DFT results

Within DFT (PBE), PtLuSi [Pnma] is found to have a magnetic moment of 0.00 μB per atom.